According to HSE06 hybrid DFT, trigonal CrSnInF₆ in No. 143 has a maximum atom-resolved spin moment of 2.873 μB.

At the r2SCAN meta-GGA level, an ultrathin sheet of trigonal H₂CoO₂ in No. 164 (2-layer slab) shows a net magnetization of 0.6 μB/atom.

According to HSE06 hybrid DFT, orthorhombic FeLaSi₂(100) in No. 63 (film 8.2 angstroms in thickness) has a net magnetization of 0.7 μB/atom.

At the GGA-PBEsol level, monoclinic Co₇V₃(100) in No. 12 (film 18.6 angstroms in thickness) (remark: doubtful: the cells may be in different spin or electronic states, so their differences needn't come from the stated change) shows a surface formation energy of 3.1 J/m2.

According to GGA-PBEsol, orthorhombic VGdO₃(100) (film 8.4 angstroms in thickness) (remark: not the ground state) has a DOS within ~0.2 eV of E_F of 0.814 states/eV per atom, a spin polarisation near the Fermi level of 26.79 % and a maximum atom-resolved spin moment of 6.890 μB.

At the HSE12s level, the (010) surface of Ca5MnP4 in Cm (8.1 Å film) (remark: not the ground state) shows a maximum atom-resolved spin moment of 4.374 μB.

According to r2SCAN+SOC, the (110) surface of Ta2NbWC4 in P4mm (6.6 Å film) (remark: doubtful: it includes the strain energy of another functional's geometry) has a surface formation energy of 1.5 J/m2.

According to MGGAC, tetragonal ZnPrSbO(101) in No. 129 (film 3.7 angstroms in thickness) has a work function of 3.6 eV.

According to OFR2, tetragonal InPt₃ in No. 139 (remark: doubtful: it includes the strain energy of another functional's geometry) has a ΔE_f of -0.3 eV atom⁻¹.

According to vdW-DF3-opt1, monoclinic CoPS(100) in No. 14 (film 10.7 angstroms in thickness) has a conduction band minimum below the vacuum level of 4.9 eV.

According to r2SCAN+D3(BJ)-ATM, Ga substituting for Te in γ-TeO2 in P212121 (1 in 8) has a total spin magnetic moment of the cell of 1 μB and a maximum atom-resolved spin moment of 0.166 μB.

At the GGA-PBEsol level, monoclinic Ni₂Y₂Si in No. 12 shows a mean atomic volume of 17 Å^3/atom.